Calculated properties

| Crystal | System | Functional | Remark | q(E_F = E_VBM), GaN [e] | q(E_F = E_CBM), GaN [e] |
|---|---|---|---|---|---|
| substitutional C on the N site near the interface of Al2O3 on GaN(0001) | distance from interface 2 6.1 Å, within GaN, (000-1) N-face in contact with Al2O3 | r2SCAN meta-GGA | one site in one model; shallow levels aren't counted | 0.00 | -1 |
| Sb_Si substituent at a Si dangling-bond site with three N back-bonds near the Si3N4/polar-GaN interfaces | amorphous Si3N4 on GaN(000-1) (N face), interface no. 2, 5.1 Å from the interface into the Si3N4 | r2SCAN meta-GGA | one site in one model; shallow levels aren't counted; the carrier is trapped on other atoms nearby | 1 | -1 |
| near-interface O vacancy in HfO2/GaN(0001) | 1.5 Å inside the a-HfO2 layer, measured from interface 2 with the N-face (000-1) of GaN, site bonded to 3 Hf atoms | r2SCAN meta-GGA | one site in one model; shallow levels aren't counted; the defect moves or rebonds away from this site | 1 | 0.00 |
| a Ga dangling bond (backed by three N) with added NH2 near the interface of SiO2 on the polar faces of GaN | 0.6 Å into the GaN from interface 1, the Ga face, (0001), of GaN against SiO2 | r2SCAN meta-GGA | one site in one model; shallow levels aren't counted; a lower structure may be missing; the passivant also bonds to other atoms; its depth differs with its charge | 2 | 0.00 |
| near-interface O vacancy in Al2SiO5/GaN(0001) | depth 3.3 Å in a-Al2SiO5 from interface 2 (N-face GaN (000-1) against Al2SiO5), site coordinated by 1 Al and 1 Si | HSE06 hybrid DFT | one site in one model; shallow levels aren't counted; a nearby site is lower; a lower state of another sort isn't counted; includes a wider rearrangement of the stack; a lower structure may be missing | 2 | 0.00 |
| H interstitial near the interface of fully strained Al0.5Ga0.5N on GaN(0001) | 2.6 Å into the Al0.5Ga0.5N from interface 2, the N face, (000-1), of GaN against Al0.5Ga0.5N, bonded to 1 Ga + 1 N at charge +1, bonded to 1 Al + 2 Ga at charge -1 | HISS | one site in one model; shallow levels aren't counted | 1 | -1 |